Crystal; System; Method; Remark; Result
•Si≡SiO2 dangling-bond center close to the interface between SiO₂ and (110)-oriented Si₀.₇₅Ge₀.₂₅ biaxially strained to Si; 1.4 Å into the amorphous SiO2 from interface 1, total charge 0, reaction: Si-H + NH3 → Si-NH2 + H2; r²SCAN; "one path at one site in one model; an end point may not be fully relaxed; more than one step, with one saddle converged; only H's modes are counted, with one too many at the saddle; not checked against measurements"; "ZPE(TS) − ZPE(initial state), H isotope -0.127 eV; ZPE correction to the forward barrier (D) -0.090 eV; ZPE(transition state) − ZPE(final state) for hydrogen 0.030 eV; ΔE_ZPE,rev (D) 0.021 eV; ZPE correction to ΔE_rxn with ordinary hydrogen (protium) -0.157 eV; zero-point energy contribution to ΔE of reaction, with deuterium -0.111 eV"
hydroxylated m-HfO₂(1̄11) termination (per nm²: 2.3 terminal OH, 2.3 μ-OH, 2.3 H₂O); "surface Hf atom (bonded to 7 O, and to F of the adsorbate; 2.4 Å below the adsorbate-free surface's top heavy atom) beside reacted F2 (split into 2 × F (on Hf)), coverage 0.76 per nm²"; HSE06 ΔSCF on r2SCAN+rVV10 geometries; "its lab check passed, but had no case like this; other products may be lower; less sure for a transition metal in a compound"; ΔE_B(Hf 4f7/2) relative to the substrate line 0.31 eV